When Fe₂Mn in C2/m (uniaxially strained by +3% along [010]) is calculated with MEAM (force field), the mean atomic volume is 12.1 Å³ per atom.
We ran rev-vdW-DF2 on BP in P63/mmc (+0.75% biaxial strain in the (0001) plane) and found that its electron effective mass m* is 0.53 mₑ. As measured, unstrained BP (zincblende, F-43m) has an electron mass of 0.67 m_e (300 K).
When Ca₂YSbO₆ in Fm3̄m is calculated with mBJ, the electron effective mass m* is 1.25 mₑ.
We ran r²SCAN+D3(BJ) on V₂Pt₂S₆TeSe in P1 and found that its D(E) averaged from about 0.4 eV below to about 0.4 eV above EF is 0.247 states/eV per atom, its spin polarization P close to the Fermi level is 55.89 % and its maximum local spin moment is 1.228 μ_B.
When KHf₂PbO₆ in C2/c (using the KTi₂PbO₆ cell parameters) is calculated with DFT (LDA), the calculated band-gap energy is 0.00 eV.
When B₄PAsSb₂ in Amm2 is calculated with DFT-HSE06, the calculated band-gap energy is 1.29 eV.
We ran GW (G0W0@r²SCAN) on NaLiSc2S4 in P3m1 (at 4 GPa) and found that its calculated Eg (direct) is 4.037 eV.
We ran MACE-MPA-0+D3(BJ) (machine-learned potential) on InGa₃Al₄Se₈ in P3m1 and found that its mean atomic volume is 25.2 Å³ per atom.
When HfScCu₂Si₂ in P2₁/m (biaxially strained by -2.4% in the (100) plane) is calculated with DFT-r2SCAN, the lattice parameter a is 6.587 angstrom, the lattice constant b is 3.832 angstrom, the cell length c is 7.029 angstrom, the D_calc is 7.614 g/cc, the mean nearest-neighbour distance is 2.458 angstrom and the smallest first-neighbour distance of copper is 2.317 angstrom.
We ran HSE12s on Cu₃VSe₄ (copper vanadium selenide) in Pmn2₁ and found that its calculated band-gap energy is 0.87 eV.
When Ga₂S₂Te in R3̄m (biaxially strained by -3% in the (0001) plane) is calculated with DFT (LDA), the calculated band-gap energy is 0.00 eV.
When K₃Na₂AuO₂Te in P4̄m2 is calculated with TM, the formation energy from the elements is -1.01 eV per atom.
We ran DFT-r2SCAN on Na₄UO₅ in I4/m (uniaxially strained by +0.75% along [001]) and found that its ΔE vs. the undeformed cell is 0.339 meV atom⁻¹ and its stress along the uniaxial loading direction (positive for tension) is 1.104 GPa.
We ran r²SCAN+SOC on NpAsS in P4/nmm (+1.5% equibiaxial strain in (001), other strain components zero) and found that its magnetic moment is 1.20 μ_B/atom.
We ran DFT-PBEsol on Sn2GePb in P-6m2 (-0.8% biaxial strain in the (10-10) plane) and found that its mean atomic volume is 32.8 Å³ per atom.
We ran DFT-PBEsol on Pd9NiAg2 in P4/mmm (-3% biaxial strain in the (001) plane) and found that its lattice parameter a is 3.768 angstrom, its cell length c is 12.05 angstrom, its D_calc is 11.96 g/cc, its mean nearest-neighbour distance is 2.664 angstrom, its smallest first-neighbour distance of nickel is 2.664 angstrom and its longest Ni–neighbour distance in the first coordination sphere is 2.678 angstrom.
We ran DFT-PBEsol on Ti₃Ta₂N₄ in C2/m (under an applied pressure of 4 GPa) and found that its D(E) averaged from about 0.2 eV below to about 0.2 eV above EF is 0.435 states/eV per atom, its GH is 149.5 GPa, its Young's modulus E in the Hill approximation is 384.8 GPa, its ν_VRH is 0.287, its speed of sound (longitudinal, polycrystalline) is 7.115 km/s and its polycrystalline shear wave velocity is 3.891 km/s.
We ran DFT-HSE06 on RbIn₂TiCl₆ in R3 (biaxially strained by -0.75% in the (0001) plane) (remark: doubtful: the run may have ended in a false, metastable or unconverged electronic or spin state) and found that its maximum local spin moment is 0.941 μ_B.
We ran HSE06+D3 on CS₂ (carbon disulphide) in Pnma (under an applied pressure of 2 GPa) and found that its calculated band-gap energy is 3.50 eV.
We ran DFT (LDA) on Cd₂Zn₄S₂TeSe₃ in Cm and found that its calculated Eg (direct) is 0.675 eV.
When Cd₃Zn₃Se₅Te in P3m1 (biaxially strained by +0.8% in the (0001) plane) is calculated with DFT-PBEsol, the electron effective mass m* is 0.06 mₑ.
We ran DFT-r2SCAN on Ca₂NiN₂ in C2/m (uniaxially strained by -1% along [010]) and found that its D(E) averaged from about 0.2 eV below to about 0.2 eV above EF is 0.253 states/eV per atom.
We ran HSE06+D3 on AgCN (silver(I) cyanide) in P6mm and found that its mean atomic volume is 20.1 Å³ per atom.
When Ti₂Zr₂S₇Se in P3m1 (using the Hf₂Zr₂S₇Se cell parameters) is calculated with HSE03, the onset energy of strong light absorption (abs. coeff. 10/μm) is 1.862 eV, the power reflection coefficient at 589 nm is 35.74 %, the RI at 589 nm is 3.759, the extinction coefficient κ (λ = 589 nm) is 0.866, the RI at 193 nm is 1.840 and the extinction coefficient κ (λ = 193 nm) is 1.785.
When C10H4F2O2S in Pnma (at 3 GPa) is calculated with TASK (remark: doubtful: the result may have an error that comes from the set-up or the analysis), the electron effective mass m* is 3.20 mₑ.
When LiRhSi2 in P4/nmm is calculated with DFT-r2SCAN, the D(E) averaged from about 0.2 eV below to about 0.2 eV above EF is 0.254 states/eV per atom.
We ran DFT-r2SCAN on Ti₄MnAg₃ in P4/mmm and found that its magnetic moment is 0.30 μ_B/atom.
We ran MACE-MPA-0 (machine-learned potential) on Sc₂In₂AlN₅ in R3̄m (R3̄m atomic arrangement with 25% mixed pairs) and found that its θD from the mean sound velocity is 611.8 K.
When Zr₄NO in I4₁md is calculated with DFT-PBEsol, the formation energy from the elements is -1.67 eV per atom.
We ran SCAN on PtPd₃P in C2/m (remark: doubtful: it includes the strain energy of another functional's geometry) and found that its formation energy from the elements is -0.43 eV per atom.
When Mg₃Hg₂S₄Se in I4̄m2 is calculated with PET-OMat-S (machine-learned potential) (remark: without LO-TO splitting), the highest-frequency Γ mode without LO–TO splitting is 364 cm-1.
We ran DFT-PBEsol on CdMg₃S₃Se in Amm2 and found that its mean atomic volume is 23.9 Å³ per atom.